Simulation summary

RPBE on rescaled rev-vdW-DF2 geometries predicts that Al/Rh-terminated RhAl(110) with O in a subsurface interstitial position (the most weakly bound atom of an adsorbed layer of 10.6 O atoms/nm² (8 per cell), with the others left on the surface, most stable site 2.15 to 4.3 Å deep) (remark: the same calculation in rev-vdW-DF2 missed its lab check on pure metals; the layer reconstructs the surface, and other reconstructions may be lower; a whole plane shifted sideways, so it may depend on the slab's size) has an energy relative to adsorbed O of 3.75 eV.
DFT (r2SCAN) gives an Al_Ni-v_Ni pair in B31 nickel monosilicide (in the lowest form on its migration path) (remark: a rival form or path lies close; not checked against measurements) a P_min, lowest principal value of the elastic dipole tensor Pij (P > 0 for expansion) of 0.5 eV, an intermediate principal elastic dipole component (sign convention: positive = expansive) of 2.8 eV and a largest principal value of the elastic dipole tensor (positive for lattice expansion) of 5.4 eV.